Relaxed structures from a DFT study of Cl substituting for N at the (10-12) twin boundary in WC-type TaN

They can include metastable forms and reference structures, such as a clean host or a free molecule. Learned potentials proposed many of the starting structures, and made any amorphous part.

A periodic cell (88 N and 88 Ta atoms), relaxed in r2SCAN with the first 24 atoms held:
176
Lattice="5.873 5.8473 0 -5.873 5.8473 0 0 0 28.5803" pbc="T T T"
N 0 0.458 0.198
Ta -4.405 4.554 0.207
Ta -1.468 4.554 0.207
Ta 1.468 4.554 0.207
Ta 4.405 4.554 0.207
N -2.937 6.305 0.198
N 0 6.305 0.198
N 2.937 6.305 0.198
N -2.936 3.952 1.612
N 0 3.952 1.612
N 2.936 3.952 1.612
N 0 9.799 1.612
Ta 0 1.854 1.79
Ta -2.937 7.701 1.79
Ta 0 7.701 1.79
Ta 2.937 7.701 1.79
N -4.405 5.144 26.833
N -1.468 5.144 26.833
N 1.468 5.143 26.833
N 4.405 5.144 26.833
Ta -4.405 7.285 27.566
Ta -1.468 7.285 27.566
Ta 1.468 7.285 27.566
Ta 4.405 7.285 27.566
N -4.405 6.335 2.821
N -1.468 6.336 2.821
N 1.468 6.335 2.821
N 4.405 6.335 2.821
Ta -1.468 4.136 3.146
Ta 1.468 4.135 3.147
Ta -1.468 9.982 3.147
Ta 1.468 9.982 3.146
N 0 2.693 4.003
N -2.936 8.54 4.005
N -0.001 8.54 4.005
N 2.936 8.541 4.003
Ta 0 0.526 4.381
Ta -2.936 6.374 4.381
Ta 0 6.374 4.381
Ta 2.936 6.373 4.381
N -4.405 4.917 5.239
N -1.469 4.919 5.239
N 1.468 4.917 5.239
N 4.404 4.916 5.24
Ta -1.468 2.739 5.654
Ta 1.468 2.737 5.655
Ta -1.468 8.582 5.66
Ta 1.468 8.584 5.655
N 0 1.282 6.49
N -2.934 7.132 6.497
N -0.003 7.132 6.497
N 2.936 7.13 6.49
Ta 2.936 4.947 6.907
Ta -2.936 4.954 6.907
Ta -0.001 4.954 6.907
Ta 0 10.795 6.907
N -1.469 3.505 7.747
N 1.469 3.5 7.753
N -1.469 9.342 7.76
N 1.467 9.347 7.753
Ta -4.407 7.165 8.156
Ta -1.469 7.163 8.182
Ta 1.47 7.165 8.156
Ta 4.404 7.164 8.151
N -2.935 5.718 9.005
N -0.002 5.718 9.006
N 2.936 5.708 8.994
N 0 11.555 8.994
Ta -2.937 3.532 9.417
Ta -0.001 3.532 9.417
Ta 2.935 3.513 9.433
Ta 0 9.361 9.432
N -1.469 2.086 10.234
N 1.449 2.087 10.23
N 1.487 7.934 10.23
N -1.468 7.935 10.284
Ta 4.404 5.738 10.636
Ta -4.392 5.742 10.656
Ta -1.469 5.735 10.704
Ta 1.455 5.742 10.656
N -2.922 4.315 11.537
N -0.015 4.315 11.537
N 2.924 4.313 11.515
N 0.012 10.161 11.515
Ta -0.012 2.125 11.929
Ta 2.948 7.972 11.929
Ta -3.004 7.962 12.016
Ta 0.066 7.964 12.018
N -4.434 6.537 12.541
N 1.497 6.537 12.541
N 4.404 6.583 12.519
Ta -1.469 4.305 13.246
Ta 4.409 4.527 13.207
Ta 1.468 4.365 13.256
N -1.471 8.362 13.329
Ta 1.469 10.212 13.256
N -2.948 5.317 14.454
N 0.012 5.317 14.453
N 2.956 5.365 14.5
Ta -4.408 7.106 14.494
Ta 1.471 7.106 14.494
Ta 4.404 7.129 14.511
N -0.019 11.215 14.501
Ta -1.468 6.84 14.556
N -0.001 1.886 15.906
N 2.937 7.733 15.906
N -2.941 7.758 15.865
N 0.004 7.757 15.865
Ta -2.933 3.975 16.088
Ta -0.003 3.975 16.089
Ta 2.897 4.018 16.106
Ta 0.04 9.865 16.106
N -4.4 5.363 17.11
N -1.468 5.381 17.077
N 1.464 5.363 17.11
N 4.405 5.375 17.12
Ta -1.468 1.714 17.443
Ta 1.469 1.716 17.434
Ta -1.468 7.585 17.415
Ta 1.468 7.564 17.435
N -2.934 3.16 18.295
N -0.002 3.16 18.295
N 2.937 3.16 18.287
N 0 9.007 18.287
Ta -2.934 5.329 18.668
Ta -0.002 5.329 18.668
Ta 2.938 5.328 18.679
Ta -0.001 11.176 18.679
N -4.402 6.781 19.53
N -1.468 6.785 19.52
N 1.466 6.781 19.53
N 4.405 6.781 19.535
Ta -1.468 3.116 19.946
Ta 1.466 3.113 19.946
Ta -1.468 8.961 19.944
Ta 1.47 8.961 19.946
N -2.936 4.566 20.782
N 0 4.566 20.782
N 2.936 4.564 20.785
N 0.001 10.411 20.785
Ta 0.001 0.898 21.198
Ta -2.936 6.745 21.194
Ta -0.001 6.745 21.194
Ta 2.936 6.746 21.199
N -1.468 2.346 22.043
N 1.469 2.346 22.042
N -1.468 8.192 22.041
N 1.468 8.193 22.042
Ta -4.404 4.528 22.452
Ta -1.468 4.529 22.451
Ta 1.468 4.528 22.451
Ta 4.405 4.528 22.452
N 0 0.13 23.292
N -2.936 5.977 23.29
N 0 5.977 23.29
N 2.936 5.977 23.292
Ta 0 2.317 23.716
Ta -2.936 8.164 23.715
Ta 0 8.164 23.715
Ta 2.937 8.164 23.716
N -1.468 3.755 24.545
N 1.468 3.755 24.545
N -1.468 9.602 24.545
N 1.468 9.602 24.545
Ta -4.405 5.949 24.953
Ta -1.468 5.949 24.953
Ta 1.468 5.949 24.953
Ta 4.405 5.949 24.953
N 0 1.538 25.831
N -2.936 7.385 25.831
N 0 7.385 25.831
N 2.936 7.385 25.831
Ta -2.937 3.708 26.248
Ta 0 3.708 26.248
Ta 2.937 3.708 26.248
Ta 0 9.556 26.248

A slab (1 Cl, 87 N and 88 Ta atoms, net moment 3.4 μB), relaxed in r2SCAN with the first 24 atoms held:
176
Lattice="5.873 5.8473 0 -5.873 5.8473 0 0 0 40.48" pbc="T T F"
N -4.404 5.223 18.305
N -1.467 5.223 18.305
N 1.469 5.222 18.305
N 4.405 5.223 18.305
Ta -1.467 1.519 19.036
Ta 1.469 1.519 19.036
Ta -1.468 7.366 19.036
Ta 1.469 7.366 19.036
N 0.001 0.54 20.251
Ta -4.404 4.637 20.262
Ta -1.467 4.637 20.262
Ta 1.469 4.637 20.262
Ta 4.405 4.637 20.262
N -2.936 6.387 20.251
N 0.001 6.387 20.251
N 2.937 6.387 20.251
N -2.936 4.034 21.664
N 0.001 4.033 21.664
N 2.937 4.034 21.664
N 0.001 9.881 21.664
Ta 0.001 1.935 21.844
Ta -2.936 7.782 21.844
Ta 0.001 7.782 21.844
Ta 2.937 7.782 21.844
Ta -4.404 6.19 6.499
Ta -1.468 6.19 6.499
Ta 1.469 6.19 6.499
Ta 4.405 6.19 6.499
N 0.001 1.784 7.31
N -2.936 7.632 7.31
N 0.001 7.632 7.31
N 2.937 7.632 7.31
Ta -2.936 3.959 7.607
Ta 0 3.96 7.607
Ta 2.937 3.959 7.607
Ta 0 9.807 7.607
N -4.404 5.428 8.485
N -1.468 5.428 8.485
N 1.469 5.428 8.485
N 4.405 5.428 8.485
Ta -1.468 1.766 8.913
Ta 1.469 1.766 8.913
Ta -1.468 7.613 8.913
Ta 1.469 7.613 8.913
N -2.936 3.222 9.748
N 0 3.223 9.748
N 2.937 3.222 9.748
N 0 9.07 9.748
Ta -2.936 5.389 10.151
Ta 0 5.389 10.151
Ta 2.937 5.389 10.151
Ta 0 11.236 10.151
N -4.405 6.839 11.007
N -1.468 6.839 11.007
N 1.468 6.839 11.007
N 4.405 6.839 11.007
Ta -1.468 3.183 11.417
Ta 1.469 3.183 11.417
Ta -1.468 9.03 11.417
Ta 1.469 9.03 11.417
N -2.936 4.628 12.252
N 0 4.628 12.252
N 2.937 4.628 12.252
N 0 10.476 12.252
Ta 0 0.968 12.67
Ta -2.936 6.815 12.67
Ta 0.001 6.815 12.67
Ta 2.937 6.815 12.67
N -1.468 2.416 13.511
N 1.469 2.416 13.511
N -1.468 8.264 13.511
N 1.469 8.264 13.511
Ta -4.404 4.599 13.925
Ta -1.468 4.599 13.925
Ta 1.469 4.599 13.925
Ta 4.405 4.599 13.925
N 0.001 0.202 14.76
N -2.936 6.049 14.76
N 0.001 6.049 14.76
N 2.937 6.049 14.76
Ta 0.001 2.39 15.188
Ta -2.936 8.238 15.188
Ta 0.001 8.238 15.188
Ta 2.937 8.238 15.188
N -1.468 3.83 16.015
N 1.469 3.83 16.015
N -1.468 9.678 16.015
N 1.469 9.678 16.015
Ta -4.404 6.025 16.425
Ta -1.467 6.025 16.425
Ta 1.469 6.025 16.425
Ta 4.405 6.025 16.425
N 0.001 1.615 17.299
N -2.936 7.463 17.299
N 0.001 7.463 17.3
N 2.937 7.463 17.3
Ta -2.936 3.787 17.719
Ta 0.001 3.787 17.719
Ta 2.937 3.787 17.719
Ta 0.001 9.635 17.719
N -4.404 6.42 22.874
N -1.468 6.42 22.874
N 1.469 6.42 22.874
N 4.405 6.42 22.874
Ta -1.468 4.219 23.2
Ta 1.469 4.219 23.2
Ta -1.468 10.067 23.2
Ta 1.469 10.067 23.2
N 0.001 2.779 24.055
N -2.936 8.626 24.055
N 0.001 8.626 24.055
N 2.937 8.626 24.055
Ta 0.001 0.613 24.435
Ta -2.936 6.46 24.435
Ta 0.001 6.46 24.435
Ta 2.937 6.46 24.435
N -4.404 5.005 25.288
N -1.468 5.005 25.288
N 1.469 5.005 25.289
N 4.405 5.005 25.289
Ta -1.468 2.825 25.711
Ta 1.469 2.825 25.711
Ta -1.468 8.673 25.711
Ta 1.469 8.673 25.711
N 0.001 1.374 26.541
N -2.936 7.221 26.542
N 0 7.221 26.541
N 2.937 7.221 26.541
Ta -2.936 5.041 26.961
Ta 0.001 5.041 26.961
Ta 2.937 5.041 26.963
Ta 0 10.888 26.961
N -1.467 3.594 27.8
N 1.469 3.594 27.803
N -1.468 9.441 27.803
N 1.468 9.442 27.8
Ta -4.405 7.258 28.216
Ta -1.467 7.258 28.216
Ta 1.469 7.258 28.216
Ta 4.406 7.258 28.216
N -2.936 5.81 29.03
N 0.001 5.811 29.031
N 2.937 5.812 29.035
N 0 11.658 29.031
Ta -2.936 3.611 29.484
Ta 0 3.615 29.485
Ta 2.937 3.616 29.49
Ta 0.001 9.462 29.485
N -1.466 2.182 30.334
N 1.464 2.184 30.331
N -1.462 8.032 30.331
N 1.468 8.03 30.334
Ta -4.407 5.849 30.699
Ta -1.466 5.849 30.699
Ta 1.464 5.854 30.702
Ta 4.409 5.854 30.702
N -2.936 4.407 31.471
N -0.002 4.425 31.481
N 2.937 4.425 31.504
N 0.003 10.273 31.481
Ta 0.017 2.194 32.099
Ta -2.936 7.997 32.053
Ta -0.016 8.041 32.098
Ta 2.937 8.038 32.085
N -4.387 6.593 32.688
N -1.486 6.593 32.688
N 1.452 6.613 32.673
N 4.422 6.613 32.673
Ta -4.444 4.499 33.213
Ta -1.428 4.499 33.213
Ta 1.54 4.557 33.236
Ta 4.334 4.557 33.236
N 0.092 3.527 33.959
N -2.936 3.594 33.986
N -0.091 9.373 33.958
Cl 2.938 5.167 35.172

A slab (1 Cl, 87 N and 88 Ta atoms, net moment 4 μB), relaxed in r2SCAN with the first 24 atoms held:
176
Lattice="5.873 5.8473 0 -5.873 5.8473 0 0 0 40.48" pbc="T T F"
N -4.404 5.223 18.305
N -1.467 5.223 18.305
N 1.469 5.222 18.305
N 4.405 5.223 18.305
Ta -1.467 1.519 19.036
Ta 1.469 1.519 19.036
Ta -1.468 7.366 19.036
Ta 1.469 7.366 19.036
N 0.001 0.54 20.251
Ta -4.404 4.637 20.262
Ta -1.467 4.637 20.262
Ta 1.469 4.637 20.262
Ta 4.405 4.637 20.262
N -2.936 6.387 20.251
N 0.001 6.387 20.251
N 2.937 6.387 20.251
N -2.936 4.034 21.664
N 0.001 4.033 21.664
N 2.937 4.034 21.664
N 0.001 9.881 21.664
Ta 0.001 1.935 21.844
Ta -2.936 7.782 21.844
Ta 0.001 7.782 21.844
Ta 2.937 7.782 21.844
Ta 4.407 6.377 6.261
Ta -4.396 6.207 6.457
Ta -1.467 6.193 6.462
Ta 1.463 6.208 6.457
N -0.018 1.822 7.269
N -2.958 7.606 7.288
N 0.024 7.606 7.288
N 2.957 7.67 7.269
Ta 2.83 3.865 7.515
Ta 0.11 9.712 7.514
Ta -2.922 3.964 7.582
Ta -0.012 3.965 7.582
Cl 4.406 5.369 8.35
N -4.398 5.403 8.457
N -1.467 5.435 8.467
N 1.464 5.404 8.457
Ta 1.45 1.743 8.901
Ta -1.467 1.842 8.899
Ta -1.467 7.611 8.888
Ta 1.489 7.591 8.901
N -2.931 3.224 9.742
N -0.003 3.224 9.742
N 2.915 3.212 9.713
N 0.024 9.06 9.714
Ta -2.924 5.386 10.142
Ta -0.01 5.386 10.142
Ta 2.876 5.371 10.196
Ta 0.063 11.218 10.196
N -4.398 6.835 11.001
N -1.467 6.84 10.989
N 1.463 6.835 11.001
N 4.406 6.834 11
Ta -1.467 3.179 11.423
Ta 1.461 3.172 11.415
Ta -1.467 9.025 11.4
Ta 1.478 9.02 11.415
N -2.933 4.626 12.245
N -0.002 4.626 12.245
N 2.932 4.62 12.249
N 0.006 10.467 12.249
Ta -0.002 0.966 12.675
Ta -2.933 6.813 12.667
Ta -0.001 6.813 12.667
Ta 2.94 6.813 12.675
N -1.467 2.413 13.507
N 1.469 2.413 13.504
N -1.467 8.263 13.496
N 1.47 8.261 13.504
Ta -4.402 4.596 13.926
Ta -1.467 4.599 13.925
Ta 1.467 4.597 13.926
Ta 4.406 4.595 13.925
N 0.001 0.199 14.755
N -2.935 6.049 14.753
N 0.001 6.049 14.753
N 2.937 6.046 14.755
Ta 0.001 2.389 15.189
Ta -2.936 8.236 15.186
Ta 0.001 8.236 15.186
Ta 2.937 8.236 15.189
N -1.467 3.83 16.011
N 1.469 3.83 16.01
N -1.468 9.677 16.009
N 1.469 9.677 16.01
Ta -4.404 6.025 16.425
Ta -1.467 6.025 16.425
Ta 1.469 6.025 16.425
Ta 4.405 6.024 16.426
N 0.001 1.615 17.294
N -2.936 7.463 17.293
N 0.001 7.463 17.293
N 2.937 7.463 17.294
Ta -2.936 3.788 17.718
Ta 0.001 3.788 17.718
Ta 2.937 3.787 17.718
Ta 0.001 9.635 17.718
N -4.404 6.42 22.873
N -1.468 6.42 22.873
N 1.469 6.42 22.873
N 4.405 6.42 22.873
Ta -1.468 4.219 23.2
Ta 1.469 4.219 23.2
Ta -1.468 10.066 23.2
Ta 1.469 10.066 23.2
N 0.001 2.779 24.055
N -2.936 8.626 24.055
N 0.001 8.626 24.055
N 2.937 8.626 24.055
Ta 0.001 0.613 24.435
Ta -2.936 6.46 24.435
Ta 0.001 6.46 24.435
Ta 2.937 6.46 24.435
N -4.404 5.005 25.288
N -1.468 5.005 25.288
N 1.469 5.005 25.288
N 4.405 5.005 25.288
Ta -1.468 2.825 25.711
Ta 1.469 2.826 25.711
Ta -1.468 8.673 25.711
Ta 1.469 8.673 25.711
N 0.001 1.374 26.54
N -2.936 7.221 26.54
N 0.001 7.221 26.54
N 2.937 7.221 26.54
Ta -2.936 5.041 26.961
Ta 0.001 5.041 26.961
Ta 2.937 5.041 26.961
Ta 0.001 10.889 26.961
N -1.468 3.595 27.8
N 1.469 3.595 27.8
N -1.468 9.442 27.8
N 1.469 9.442 27.8
Ta -4.404 7.259 28.217
Ta -1.467 7.259 28.217
Ta 1.469 7.259 28.217
Ta 4.406 7.259 28.217
N -2.936 5.812 29.03
N 0.001 5.813 29.03
N 2.937 5.812 29.03
N 0.001 11.66 29.03
Ta -2.936 3.614 29.486
Ta 0.001 3.615 29.486
Ta 2.937 3.614 29.486
Ta 0.001 9.462 29.486
N -1.467 2.186 30.337
N 1.469 2.186 30.337
N -1.467 8.033 30.337
N 1.469 8.033 30.337
Ta -4.404 5.857 30.701
Ta -1.468 5.857 30.701
Ta 1.469 5.858 30.701
Ta 4.405 5.857 30.701
N -2.936 4.421 31.467
N 0.001 4.421 31.467
N 2.937 4.421 31.467
N 0.001 10.268 31.467
Ta 0 2.182 32.093
Ta -2.936 8.029 32.093
Ta 0 8.029 32.093
Ta 2.937 8.029 32.093
N -4.404 6.609 32.694
N -1.468 6.609 32.694
N 1.469 6.609 32.694
N 4.405 6.609 32.694
Ta -4.404 4.513 33.212
Ta -1.468 4.513 33.213
Ta 1.468 4.514 33.213
Ta 4.405 4.513 33.213
N -2.936 3.552 33.978
N 0.001 3.551 33.978
N 2.937 3.551 33.978
N 0 9.399 33.978

A slab (88 N and 88 Ta atoms, net moment 3.4 μB), relaxed in r2SCAN with the first 24 atoms held:
176
Lattice="5.873 5.8473 0 -5.873 5.8473 0 0 0 40.48" pbc="T T F"
N -4.404 5.223 18.305
N -1.467 5.223 18.305
N 1.469 5.222 18.305
N 4.405 5.223 18.305
Ta -1.467 1.519 19.036
Ta 1.469 1.519 19.036
Ta -1.468 7.366 19.036
Ta 1.469 7.366 19.036
N 0.001 0.54 20.251
Ta -4.404 4.637 20.262
Ta -1.467 4.637 20.262
Ta 1.469 4.637 20.262
Ta 4.405 4.637 20.262
N -2.936 6.387 20.251
N 0.001 6.387 20.251
N 2.937 6.387 20.251
N -2.936 4.034 21.664
N 0.001 4.033 21.664
N 2.937 4.034 21.664
N 0.001 9.881 21.664
Ta 0.001 1.935 21.844
Ta -2.936 7.782 21.844
Ta 0.001 7.782 21.844
Ta 2.937 7.782 21.844
Ta -4.405 6.19 6.499
Ta -1.468 6.19 6.498
Ta 1.469 6.19 6.499
Ta 4.405 6.19 6.499
N 0.001 1.785 7.31
N -2.936 7.632 7.31
N 0.001 7.632 7.31
N 2.937 7.632 7.31
Ta -2.936 3.959 7.607
Ta 0 3.96 7.607
Ta 2.937 3.959 7.607
Ta 0 9.807 7.607
N -4.405 5.428 8.485
N -1.468 5.428 8.485
N 1.469 5.428 8.485
N 4.405 5.428 8.485
Ta -1.468 1.766 8.913
Ta 1.468 1.766 8.913
Ta -1.468 7.613 8.913
Ta 1.469 7.613 8.914
N -2.936 3.222 9.748
N 0 3.223 9.748
N 2.937 3.222 9.748
N 0 9.07 9.748
Ta -2.936 5.389 10.151
Ta 0 5.389 10.151
Ta 2.937 5.389 10.151
Ta 0 11.236 10.151
N -4.405 6.839 11.007
N -1.468 6.839 11.007
N 1.468 6.839 11.007
N 4.405 6.839 11.007
Ta -1.468 3.183 11.417
Ta 1.469 3.183 11.417
Ta -1.468 9.03 11.417
Ta 1.468 9.03 11.417
N -2.936 4.628 12.252
N 0 4.628 12.252
N 2.937 4.628 12.252
N 0 10.476 12.252
Ta 0 0.968 12.67
Ta -2.936 6.815 12.67
Ta 0 6.815 12.67
Ta 2.937 6.815 12.67
N -1.468 2.416 13.511
N 1.469 2.416 13.511
N -1.468 8.264 13.511
N 1.469 8.264 13.511
Ta -4.404 4.599 13.925
Ta -1.468 4.599 13.925
Ta 1.469 4.599 13.925
Ta 4.405 4.599 13.925
N 0.001 0.202 14.76
N -2.936 6.049 14.76
N 0.001 6.05 14.76
N 2.937 6.05 14.76
Ta 0.001 2.391 15.188
Ta -2.936 8.238 15.188
Ta 0.001 8.238 15.188
Ta 2.937 8.238 15.188
N -1.468 3.83 16.015
N 1.469 3.83 16.015
N -1.468 9.678 16.015
N 1.469 9.678 16.015
Ta -4.404 6.025 16.425
Ta -1.468 6.025 16.425
Ta 1.469 6.025 16.425
Ta 4.405 6.025 16.425
N 0.001 1.615 17.299
N -2.936 7.463 17.299
N 0.001 7.463 17.3
N 2.937 7.463 17.3
Ta -2.936 3.787 17.719
Ta 0.001 3.787 17.719
Ta 2.937 3.787 17.719
Ta 0.001 9.635 17.719
N -4.404 6.42 22.874
N -1.467 6.42 22.873
N 1.469 6.42 22.874
N 4.405 6.42 22.874
Ta -1.468 4.219 23.2
Ta 1.469 4.219 23.2
Ta -1.468 10.067 23.2
Ta 1.469 10.067 23.2
N 0.001 2.779 24.055
N -2.936 8.627 24.055
N 0 8.626 24.055
N 2.937 8.626 24.055
Ta 0.001 0.613 24.435
Ta -2.936 6.461 24.434
Ta 0.001 6.46 24.435
Ta 2.937 6.459 24.436
N -4.404 5.005 25.287
N -1.468 5.005 25.287
N 1.469 5.005 25.289
N 4.405 5.005 25.289
Ta -1.468 2.825 25.711
Ta 1.469 2.826 25.711
Ta -1.468 8.673 25.711
Ta 1.469 8.672 25.711
N 0.001 1.374 26.541
N -2.936 7.223 26.54
N 0.001 7.221 26.541
N 2.937 7.219 26.542
Ta -2.936 5.041 26.959
Ta 0.001 5.041 26.96
Ta 2.937 5.039 26.967
Ta 0 10.889 26.96
N -1.467 3.594 27.797
N 1.472 3.595 27.805
N -1.471 9.443 27.804
N 1.468 9.441 27.797
Ta -4.404 7.261 28.215
Ta -1.468 7.261 28.215
Ta 1.469 7.256 28.219
Ta 4.405 7.256 28.219
N -2.936 5.812 29.022
N 0 5.813 29.029
N 2.937 5.806 29.043
N 0.001 11.661 29.029
Ta -2.936 3.607 29.477
Ta -0.002 3.617 29.482
Ta 2.937 3.619 29.505
Ta 0.003 9.464 29.482
N -1.464 2.183 30.336
N 1.462 2.188 30.335
N -1.46 8.035 30.335
N 1.466 8.031 30.336
Ta -4.401 5.85 30.691
Ta -1.471 5.851 30.691
Ta 1.462 5.853 30.709
Ta 4.412 5.853 30.709
N -0.024 4.428 31.443
N 0.025 10.275 31.443
N -2.936 4.41 31.456
N 2.937 4.426 31.558
Ta -2.936 7.945 32.047
Ta 0.011 2.209 32.111
Ta 2.937 8.045 32.082
Ta -0.009 8.056 32.11
N -4.397 6.6 32.684
N -1.476 6.6 32.685
N 1.448 6.628 32.688
N 4.427 6.628 32.688
Ta -4.415 4.495 33.208
Ta -1.458 4.495 33.208
Ta 1.509 4.591 33.269
Ta 4.364 4.591 33.269
N -2.937 3.528 33.955
N 0.022 3.538 33.954
N -0.022 9.385 33.954
N 2.937 4.341 34.457
